Crystal	Space group	Theory	Mean atomic volume [Å³ per atom]
Cs2Li2ZrS4	P42/mcm	r2SCAN	29.1